Crystal & Symmetry & Theory & Result \\
\hline
Pd2Si3Y3 & Cmcm, No. 63 & r2SCAN meta-GGA & volumetric mass density 5.96 g cm⁻³; E_compound − E_competing phases 4 meV atom⁻¹; cohesive energy (E_coh) 5.33 eV/atom; Fermi-level density of states 0.30 per eV per atom \\
IInS4Sb2 & C2/m, No. 12 & r2SCAN+rVV10 & volumetric mass density 5.00 g cm⁻³; E_compound − E_competing phases 35 meV atom⁻¹; cohesive energy (E_coh) 3.21 eV/atom \\